compound	system	functional	remark	quadrupole coupling C_Q of ⁶⁷Zn [MHz]
InGaZnO4 with an amorphous structure	Zn atom (bonded to 5 O; to 6 O without the defect; 2.90 Å from the defect) at interstitial H (charge -1; as H on metal; nearest metals Zn at 1.7 Å, In at 2.1 Å, Zn at 2.9 Å, Ga at 3.0 Å and In at 3.2 Å)	LAK on r2SCAN geometries	such values missed their lab check; a learned potential made the glass; usually not the lowest form at this charge; includes a lasting rearrangement of the glass	19.5